Computed values

Q: What does B3LYP-D4/C-PCM give for the intermediate in the aqueous cleavage of the Si-O bond of Si(OH)3-OZr(OH)3 (a cluster model of a silicate of Zr) by HF (3 further explicit waters, etchant at 1 mol/L, associative path; at this point: adduct)?
A: The length of the Si–O bond to the leaving group is 1.826 Å, the new Si–F bond length is 1.713 Å and the entering group–reaction centre–leaving group bond angle is 177 degrees.

Q: What does DFT (r2SCAN) give for an O atom (bonded to 2 In and 1 Zn; 3.94 Å from the defect) at an O vacancy (charge 0; the missing O was bonded to 3 In and 1 Zn; nearest metals In at 1.5 Å, In at 2.0 Å, Zn at 2.8 Å, In at 2.8 Å and In at 3.3 Å) in low-density a-InGaZnO4 model with ρ = 5.24 g·cm⁻³ (remark: such values missed their lab check; a learned potential made the glass)?
A: The C_Q (e²qQ/h) of ¹⁷O is 4.23 MHz and the η (EFG) is 0.42.